Calculated properties

According to r²SCAN, a freestanding sheet of InSe (remark: without LO-TO splitting) has a highest zone-center phonon of 227 cm⁻¹.
At the HSE level, Mg$_3$Pd$_4$Pb$_2$ [#164] shows a density of states within about 0.2 eV of the Fermi level of 0.241 states/eV per atom.
According to SevenNet-l3i5 (machine-learned potential), Cd$_3$Mg$_2$Cu$_2$As$_4$ [#164] has a volume of 21 Å³ per atom.
According to GGA-PBEsol, Co$_2$Zn$_2$Ni$_3$ [#160] has a volume of 11 Å³ per atom.
According to r²SCAN, SrTiV$_2$O$_8$ [#164] (+3.6% (11-20) biaxial strain, out-of-plane dimension fixed) (remark: doubtful) has a hole mass (harmonic mean over directions) of 2.194 m_e.
At the OFR2 level, Ti$_7$Mn$_2$ [#12] (-1.6% (001) biaxial strain) shows a density of states within about 0.2 eV of the Fermi level of 0.979 states/eV per atom, an energy relative to the unstrained cell of 6.465 meV/atom and a mean in-plane stress, positive in tension of -4.411 GPa.
At the LDA level, CS$_2$ [#136] (pressurized to 0.5 GPa) shows a lowest optical phonon at the zone centre (negative if imaginary) of 63.38 cm⁻¹.
According to r²SCAN, NbMo2Ge2Si4 [Fmm2] has a bulk modulus of 190 GPa.